Simulation summary

Q: What does r²SCAN give for a neutral bromine vacancy defect in Ho6As5Br (space group C2/m, no. 12) (remark: 4f moments left out)?
A: The change in net magnetic moment per vacancy is 0.00 μ_B.

Task: estimate the r²SCAN result for BeO (space group F-43m).
Answer: compression modulus 225 GPa
Measurements on BeO (P63mc) find a bulk modulus of 228 GPa.

Q: What does r²SCAN+rVV10 give for LiNi2Cu3 (space group R-3m, no. 166)?
A: The ρ_calc is 8.02 g/cm3, the ΔE vs. competing phases is 30 meV/atom, the cohesive energy per atom is 3.95 eV per atom and the density of states at the Fermi level is 0.48 per eV per atom.

Q: What does r²SCAN give for the (311) surface of Ti5Al2Sn (space group Fmmm, no. 69)?
A: The workfunction is 3.60 eV.

Task: estimate the PBEsol result for CuSn2As3 (space group Cc).
Answer: ρ_calc 5.76 g/cm3, ΔE vs. competing phases 28 meV/atom and density of states at the Fermi level 0.06 per eV per atom

Q: What does r²SCAN give for the (211) surface of Tm4Rh7Ge6 (space group Im-3m, no. 229)?
A: The workfunction is 3.95 eV.

Task: estimate the r²SCAN result for BaSrZr2O6 (space group Cmmm, no. 65).
Answer: formation enthalpy -3.58 eV per atom

Task: estimate the HSE06 result for Cu2InAlTe4 (space group I-4, no. 82).
Answer: cell volume per atom 29.1 Å³ per atom

Task: estimate the PBEsol result for Zr4GaN2 (space group P63/mmc, no. 194) (remark: the magnetic order is undecided).
Answer: max. atomic moment 0.06 μ_B, saturation magnetic polarisation Js 0.04 T and Fermi-level spin polarization magnitude 25 %

Task: estimate the PBEsol result for La4Pb3 (space group I-43d, no. 220).
Answer: magnetization M 0.00 μB/atom

Task: estimate the r²SCANh result for Li16Tl15MgZn16S32 (space group P1).
Answer: formation enthalpy -0.96 eV per atom

Task: estimate the r²SCAN+rVV10 result for In2SbSe (space group I41/amd, no. 141).
Answer: ρ_calc 6.87 g/cm3, cohesive energy per atom 3.07 eV per atom and density of states at the Fermi level 0.26 per eV per atom

Task: estimate the r²SCAN result for the (11-20) surface of Nb5Ge3C (space group P63/mcm).
Answer: workfunction 4.50 eV

Q: What does r²SCAN give for MgZn2S3 (space group Cmc21, no. 36)?
A: The CBM effective mass is 0.24 mₑ.

Q: What does r²SCAN+rVV10 give for the (10-10) surface of Lu3Pd4 (space group R-3, no. 148)?
A: The workfunction is 3.56 eV.

Task: estimate the optB86b-vdW result for AgTe5 (space group Cmcm, no. 63).
Answer: computed band gap 0.00 eV

Task: estimate the r²SCAN+D4 result for the (001) surface of Li2TeO3 (lithium tellurite) (space group C2/c, no. 15).
Answer: ionisation energy 5.69 eV

Task: estimate the r²SCAN result for pyrochlore manganese pyroantimonate.
Answer: ρ_calc 5.91 g/cm3, ΔE vs. competing phases 83 meV/atom and cohesive energy per atom 4.54 eV per atom

Task: estimate the r²SCAN result for BiSb24As7S48 (space group Cm, no. 8).
Answer: ρ_calc 4.23 g/cm3, ΔE vs. competing phases 17 meV/atom and cohesive energy per atom 3.08 eV per atom

Q: What does r²SCAN give for Mn2FePb3 (space group Cmmm)?
A: The ρ_calc is 9.80 g/cm3, the ΔE vs. competing phases is 171 meV/atom, the cohesive energy per atom is 3.09 eV per atom and the density of states at the Fermi level is 0.42 per eV per atom.

Task: estimate the r²SCANh result for CaMg7Zn24O32 (space group P1, no. 1).
Answer: formation enthalpy -1.97 eV per atom

Task: estimate the r²SCAN+rVV10 result for Hg4CdSe5 (space group I-4m2, no. 119).
Answer: formation enthalpy -0.33 eV per atom

Q: What does HSE06 give for Zn2In2O5 (space group R3m, no. 160)?
A: The computed band gap is 2.47 eV.
Experimentally, Zn2In2O5 (phase not stated) has a band gap of 2.9 eV (3.6e+20 carriers per cm³).

Q: What does r²SCANh give for perovskite calcium manganese oxide (space group Pnma, no. 62)?
A: The cell volume per atom is 10.2 Å³ per atom.

Task: estimate the r²SCAN result for SbAsS3 (space group Pnma, no. 62).
Answer: ion-clamped dielectric constant (r²SCAN) 10.72

Q: What does r²SCAN+rVV10 give for La4Al3O10 (space group I4/mmm, no. 139)?
A: The modulus of elasticity in shear is 115 GPa and the Young's modulus E is 290 GPa.

Q: What does r²SCAN+rVV10 give for RbNa3Hg (space group P21/m, no. 11)?
A: The cell volume per atom is 39.5 Å³ per atom.

Q: What does r²SCAN give for Cu2GaTe3 (space group Cc)?
A: The formation enthalpy is -0.26 eV per atom.

Task: estimate the r²SCAN result for Co2Ni6Cu3 (space group R-3m, no. 166).
Answer: net transport spin polarization along the majority-spin direction 36 %, minimum plasma energy ħω_p over all directions 5.05 eV, ħω_p (largest principal component) 7.01 eV, ρ × λ 6.5 10⁻¹⁶ Ω m², best-axis ρλ product 5.2 10⁻¹⁶ Ω m² and highest ρλ among the transport axes 14.0 10⁻¹⁶ Ω m²

Q: What does r²SCAN+rVV10 give for Y3InO6 (space group Ia-3, no. 206)?
A: The formation enthalpy is -3.39 eV per atom.

Q: What does r²SCAN+rVV10 give for YSBr (space group Pmmn, no. 59)?
A: The compression modulus is 26 GPa.

Task: estimate the r²SCAN result for MgHfCo4 (space group F-43m, no. 216).
Answer: magnetization M 0.90 μB/atom